Calculations on K2VOF5 in Cm with HSE06 yield a calculated VBM–CBM gap of 4.96 eV. With r2SCAN shifted to the HSE06 gap, we obtain for CsTl(HF2)2 in I422 a long-wavelength limit of the optical refractive index n∞ of 1.58, an ε_inf of 2.51, a RI at 589 nm of 1.60, an optical anisotropy Δn in the long-wavelength limit of 0.002, a refractive-index anisotropy at 589 nm of 0.001 and an Abbe number Vd of 46. Calculations on AgSnGeS4 in Imma with r²SCAN yield an unscreened plasma frequency of 2.24 eV, a Fermi-surface rms average of vF of 3.20 ×10⁵ m/s, a ρ0λ product of 32.4 ×10⁻¹⁶ Ω m², a minimum plasma frequency of 2.06 eV, a highest plasma frequency ωp in any direction of 2.39 eV and a ρλ product along the best axis of 29.5 ×10⁻¹⁶ Ω m². Calculations on LiYPdGe in F-43m with HSE06 yield a calculated VBM–CBM gap of 0.60 eV. Calculations on intermetallic Sc3CuGa3 in C2/m with r²SCAN yield an unscreened intraband plasma energy of 2.59 eV, a lowest principal unscreened plasma frequency of 2.02 eV, a lowest plasmon frequency of 14.17 eV, a negative of the ratio of the real to the imaginary part of the permittivity at 633 nm of 0.12, a fraction of incident sunlight absorbed by an opaque specimen of 45 % and a visible light transmittance of a 10 nm film of 34 %. Calculations on Ba4AsSBr2 in P2/m with r2SCAN+rVV10 yield an interband contribution to ε2 at 0.5 eV of 0.35, an interband contribution to ε2 at 0.75 eV of 0.12, an interband contribution to ε2 at 1 eV of 0.16, an interband contribution to ε2 at 1.25 eV of 0.22, an interband contribution to ε2 at 1.5 eV of 0.21 and an interband contribution to ε2 at 2 eV of 0.58. With r²SCAN, we obtain for intermetallic La4Fe2Sn5 in P-1 a La 5d orbital occupancy per atom of 2.2, a La 5d-band center vs. EF (occupied states) of -2.01 eV, a La 4f orbital occupancy per atom of 0.1, a La 4f-band center vs. EF (occupied states) of -1.41 eV, a Fe 3d orbital occupancy per atom of 6.7 and a Fe 3d-band center vs. EF (occupied states) of -2.51 eV. With r²SCAN, we obtain for intermetallic Ca2PtAl3 in R-3m a spectral extent of optical hyperbolicity of 0.00 eV and an average interband ε₂ between 800 and 2500 nm of 37.